Simulation summary

We ran PET-OMAD-S+D3(BJ) (machine-learned potential) on paraguanajuatite (bismuth selenide) (biaxial ε∥ = +1.6%, (0001) plane) and found that its E_strain is 2.715 meV per atom and its ⟨σ∥⟩ (tension positive) is 0.997 GPa. We ran GFN1-xTB (tight binding) on ZB indium phosphide (biaxial ε∥ = -2%, (001) plane) and found that its E_strain is 5.297 meV per atom and its ⟨σ∥⟩ (tension positive) is -1.621 GPa. When wurtzite cadmium selenide (-1.5% [0001] uniaxial strain) is calculated with optB88-vdW, the E_strain is 1.100 meV per atom and the uniaxial stress σ (positive in tension) is -0.776 GPa. We ran PBE+D3(BJ) on trigonal S4Se4Sn3Ti (P3m1, no. 156) ((0001)-plane biaxial strain: +1.5%, cell clamped out of plane) and found that its E_strain is 4.413 meV per atom and its ⟨σ∥⟩ (tension positive) is 2.059 GPa. We ran GFN1-xTB (tight binding) on Ga5AlAs6 (P3m1) (+1.2% biaxial strain in the (0001) plane) and found that its E_strain is 2.382 meV per atom and its ⟨σ∥⟩ (tension positive) is 1.365 GPa. We ran PET-OMat-S (machine-learned potential) on orthorhombic CNTi2 (Pmmn, no. 59) (+1.6% [010] uniaxial strain) and found that its E_strain is 3.493 meV per atom and its uniaxial stress σ (positive in tension) is 6.808 GPa. We ran rigid-ion Morse (force field) on Mg5Zn2O7 (R-3m) (+1.5% uniaxial strain along [11-20]) and found that its E_strain is 1.677 meV per atom and its uniaxial stress σ (positive in tension) is 3.776 GPa. When trigonal platinum disulfide (PtS2) (P-3m1, no. 164) (+1.6% strain along [1-100], no Poisson relaxation) is calculated with PET-MAD-S 1.6+D3(BJ) (machine-learned potential) (remark: doubtful: it relaxed to a cell whose proportions differ from the given one's by over 8%), the E_strain is 2.657 meV per atom and the uniaxial stress σ (positive in tension) is 2.823 GPa.